Calculated properties

| formula | space group | theory | shear elastic modulus [GPa] | tensile modulus [GPa] | experimental value |
|---|---|---|---|---|---|
| Ag3AsS4 | Pmn21 | r2SCAN meta-GGA | 12 | 34 | - |
| CsHgInSe3 | C2/c | r2SCAN meta-GGA | 10 | 27 | - |
| K2Pt2Ge | C222_1, no. 20 | r2SCAN meta-GGA | 21 | 54 | - |
| Zr2TiS3Cl3 | Pmmn | r2SCAN+rVV10 | 27 | 66 | - |
| Na4CuO3 | Immm, no. 71 | r2SCAN+U | 26 | 67 | - |
| Sc4AsS3 | I4/mmm, no. 139 | r2SCAN meta-GGA | 61 | 153 | - |
| sodium aluminate | I-42d, no. 122 | r2SCAN meta-GGA | 43 | 110 | - |
| NdCdPO | P4/nmm | r2SCAN meta-GGA | 36 | 94 | - |
| LiAl2B4N | R-3m | r2SCAN meta-GGA | 113 | 273 | - |
| AlNbO3 | C2/m, no. 12 | r2SCAN meta-GGA | 94 | 245 | - |
| Sr16Ni13H48 | Fm-3m, no. 225 | DFT (PBEsol) | 44 | 111 | - |
| Zr3Al | Pm-3n, no. 223 | DFT (PBEsol) | 50 | 129 | Zr3Al (L1_2, Pm-3m): Young's modulus = 135 GPa |
| ordered Cs2CdGe0.5Si0.5Te4 | Pca2_1, no. 29 | r2SCAN+rVV10 | 9 | 22 | - |
| ScAlF6 | R-3, no. 148 | r2SCAN meta-GGA | 39 | 73 | - |
| Mn2FeNiB2 | Fmm2, no. 42 | r2SCAN meta-GGA | 156 | 384 | - |
| Nb6IrSi | Pmna, no. 53 | r2SCAN meta-GGA | 98 | 254 | - |
| Sc4AlN4 | I4/mmm, no. 139 | r2SCAN meta-GGA | 150 | 356 | - |
| Na4ZnP2 | R-3m, no. 166 | r2SCAN+rVV10 | 14 | 36 | - |
| Ti2NbCN2 | P-3m1, no. 164 | r2SCAN meta-GGA | 202 | 494 | - |
| Na2W2O5N | P4/mmm | r2SCAN meta-GGA | 128 | 324 | - |
| actinium oxyiodide | P4/nmm, no. 129 | r2SCAN+rVV10 | 23 | 54 | - |
| Cu5ZnPt2O8 | Immm, no. 71 | r2SCAN+U | 33 | 93 | - |
| La2NiTiO6 | P-1 | r2SCAN+U | 80 | 206 | - |
| CsNaCaI4 | Pnma, no. 62 | r2SCAN meta-GGA | 6 | 16 | - |